Computed values

formula  system  functional  Wiberg bond order (WBO) of the silicon–oxygen bond to the leaving group  q_IAO(central Si) [e]  partial charge on the leaving oxygen from intrinsic atomic orbital analysis [e]
first intermediate in the aqueous cleavage of the Si-O bond of SiF3-OAl(OH)2(H2O) (a cluster model of a silicate of Al) by OH⁻  3 further explicit waters, etchant at 1 mol/L, associative path; at this point: adduct  ωB97M-V/SMD//B3LYP-D4  0.81  2.02  -1.08
TS3 (Si(OH)3-OSi(OH)3 + HF, Si–O cleavage path, SiO2 cluster model, aq.)  6 further explicit waters, etchant at 1 mol/L, associative path; at this point: Si-O breaks  ωB97M-V/SMD//B3LYP-D4  0.21  1.96  -0.88
intermediate IM2 in the Si-O bond-breaking reaction of OH⁻(aq) with the SiO2 model cluster Si(OSiH3)F2-OSiH3  6 further explicit waters, etchant at 1 mol/L, associative path; at this point: adduct  ωB97M-V/SMD//B3LYP-D4  0.55  1.89  -1.00
first intermediate in the aqueous cleavage of the Si-O bond of Si(C6H5)(OH)2-OSiH3 (a cluster model of a low-k film or a silane's monolayer) by H3PO4  3 further explicit waters, etchant at 1 mol/L, associative path; at this point: adduct  ωB97M-V/SMD//B3LYP-D4  0.58  1.78  -1.04